DFT results

Formula & Space group & Method & Formation energy [eV/atom] \\
\hline
V$_6$Cr$_3$Mn & P2$_1$/m & r2SCAN & -0.02 \\
Rb$_4$La$_3$YS$_8$ & R$\bar{3}$m & r2SCAN+rVV10 & -2.18 \\
C$_{11}$H$_{17}$Br$_2$N$_3$Zn & P$\bar{1}$ & r2SCAN+rVV10 & -0.17 \\
Y$_3$Ru$_2$Zn$_4$ & C2/m & r2SCAN & -0.33 \\
Sr$_2$Au$_3$Ge$_5$ & Ibam & r2SCAN & -0.46 \\
SrPt$_3$Au$_2$ & P6/mmm & r2SCAN & -0.56 \\
BaAu2Al & Pnma & r2SCAN & -0.73 \\
Y$_3$Rh$_8$Sb$_4$ & Fm$\bar{3}$m & r2SCAN & -0.78 \\
Mg$_2$CoIrAs$_2$ & Ibam & r2SCAN & -0.41 \\
Cs$_6$SnCl$_8$ & R$\bar{3}$ & r2SCAN+rVV10 & -2.10 \\
Li$_2$CuNiO$_4$ & C2/c & r2SCAN+U & -1.40 \\
FeCo$_6$Pt$_{12}$ & R$\bar{3}$ & r2SCAN & -0.14 \\